Simulation summary

* rhombohedral CdH6Pt (R-3, no. 148): DFT-PBE K0 28 GPa
* SnGe3S2Se2 (Imm2): GLLB-SC calculated smallest direct gap 0.628 eV
* BaBeTe2 (P3m1): HSE03 calculated E_gap 1.37 eV
* CdCl2-type Cl2Mg: DFT (LDA) K0 29 GPa